Simulation summary

When monoclinic W5Ag2 in #12 is calculated with HISS, the computed band gap is 0.00 eV. When the (001) face of monoclinic In6GaSn2 in #12 (film 10.1 angstroms in thickness) is calculated with mBEEF, the computed band gap is 0.00 eV. We ran DFT (PBEsol) on the (100) face of orthorhombic HgP2 in #33 (film 4.9 angstroms in thickness) and found that its computed band gap is 1.22 eV. We ran DFT (PBEsol) on the (10-10) surface of ZrCoZn in P-62m (5.9 Å film) and found that its computed band gap is 0.00 eV. We ran hybrid DFT (HSE06) on Ga2NP in P1 and found that its computed band gap is 1.15 eV. When ZrIrP in Pnma is calculated with DFT (PBEsol), the computed band gap is 0.00 eV. We ran HISS on hexagonal Hg in #194 and found that its computed band gap is 0.00 eV. When Hg (solid) is measured, the band gap is 0 eV (a metal, no gap). When the (110) face of tetragonal Ti2Mo2Ru in #139 (film 6.5 angstroms in thickness) is calculated with hybrid DFT (HSE06), the computed band gap is 0.00 eV. When the (010) face of orthorhombic K2Ni3Se4 in #70 (film 5.2 angstroms in thickness) is calculated with DFT (r2SCAN), the computed band gap is 0.00 eV. When HfS in I41md is calculated with HSEsol, the computed band gap is 0.30 eV. We ran DFT (PBEsol) on the (11-20) face of trigonal CdBiSb in #156 (film 6.4 angstroms in thickness) and found that its computed band gap is 0.00 eV. We ran DFT (r2SCAN) on MgCu2SiSe3Te in Cm and found that its computed band gap is 1.13 eV. When the (010) face of orthorhombic GdF3 in #62 (film 10.4 angstroms in thickness) is calculated with DFT (r2SCAN), the computed band gap is 6.07 eV. Experimentally, GdF3 (Pnma) has a band gap of 11.0 eV (film). When La2Rh2Pd in P4/mbm is calculated with DFT (r2SCAN), the computed band gap is 0.00 eV. We ran hybrid DFT (HSE06) on PbCaZnS3 in Cmcm and found that its computed band gap is 2.89 eV. When the (101) face of tetragonal Hf4SiP in #124 (film 6.0 angstroms in thickness) is calculated with DFT (r2SCAN), the computed band gap is 0.00 eV. We ran rVV10 on a nanosheet of monoclinic SnTeS4 in #10 (2-layer) and found that its computed band gap is 0.72 eV. We ran r2SCAN+D3(BJ) on a sheet of KSnFI2 in P21/m (2 layers) and found that its computed band gap is 3.04 eV. We ran hybrid DFT (HSE06) on monoclinic Mo3WO12 in #8 and found that its computed band gap is 2.98 eV. When the (11-20) face of rhombohedral BeCd2ZnS4 in #160 (film 5.8 angstroms in thickness) is calculated with hybrid DFT (HSE06), the computed band gap is 3.18 eV. We ran hybrid DFT (HSE06) on the (001) face of orthorhombic InI2 in #52 (film 16.6 angstroms in thickness) and found that its computed band gap is 2.90 eV. When Zr4CN in F222 is calculated with vdW-DF-cx, the computed band gap is 0.00 eV. We ran PBEsol+DMFT on the (100) face of monoclinic Ba2CoB2O6 in #12 (film 12.5 angstroms in thickness) (remark: not the ground state) and found that its computed band gap is 4.16 eV. We ran DFT (r2SCAN) on hexagonal La3RhPt2Sn3 in #189 and found that its computed band gap is 0.00 eV. When HfNiPdSn in F-43m is calculated with hybrid DFT (HSE06), the computed band gap is 0.00 eV. We ran hybrid DFT (HSE06) on the (100) face of tetragonal Nb2Fe in #140 (film 9.0 angstroms in thickness) and found that its computed band gap is 0.00 eV. When the (110) face of cubic MgIrRhAl in #216 (film 10.7 angstroms in thickness) is calculated with hybrid DFT (HSE06), the computed band gap is 0.00 eV. We ran hybrid DFT (HSE06) on orthorhombic Rb2K2Cd2SnSi in #38 and found that its computed band gap is 0.46 eV. When the (001) surface of TaPt2 in Pnma (8.5 Å film) is calculated with hybrid DFT (HSE06), the computed band gap is 0.00 eV. We ran hybrid DFT (HSE06) on a (10-10) slab of Nb6CN2 (thickness: approx. 9 Å, indexing: ordered cell, substitution: Ta for outermost Nb) and found that its computed band gap is 0.00 eV. We ran hybrid DFT (HSE06) on the (001) face of tetragonal Rh8Ni in #139 (film 7.5 angstroms in thickness) and found that its computed band gap is 0.00 eV. When Sr2ScBiO6 in P21/c is calculated with HISS+SOC, the computed band gap is 4.66 eV.